[Zr(C4H4O5)(H2O)5]²⁺ in aqueous solution (distorted capped trigonal prismatic, singlet, ligand bound by 1 alcohol O and 1 carboxyl O, protonated at carboxyl O; ligand, in any protonation state: L-malate) was studied in ωB97M-V/SMD//B3LYP-D4 with no outer waters, where its bond order (Wiberg) of Zr with the ligand's alcohol O equals 0.91, its WBI of the Zr–O bond to the ligand's carboxyl group equals 0.57, its lowest Zr–OH2 Wiberg bond index equals 0.36 and its Zr–H₂O Wiberg bond order (highest value) equals 0.43.